Task: estimate the r²SCAN+rVV10 result for an interstitial B atom in molybdenite (molybdenum disulfide) (P6₃/mmc) (remark: the spin is unsure; a lower state may be missing).
Answer: μ_B in the PAW sphere at defect charge state q = -2 0.01 μ_B

Q: What does DFT-r2SCAN give for an interstitial B atom in cubic dysprosium oxide (remark: the spin is unsure; a lower state may be missing; this charge state isn't settled; 4f moments left out)?
A: The μ_B in the PAW sphere at defect charge state q = 0 is 0.17 μ_B.